Simulation summary

stannous oxide (No. 64) by r²SCAN → reciprocal of the direction-averaged inverse hole effective mass 0.737 m0
WNbMo2 (Imm2) by GGA-PBEsol → density of states N(E) averaged over approximately E_F ± 0.2 eV 0.464 states/eV per atom, average electron speed at the Fermi level 7.586 10⁵ m/s, Drude ħω_p (rms average over x, y and z) 7.493 eV, directionally averaged resistivity–mean free path product 7.911 10⁻¹⁶ Ω m²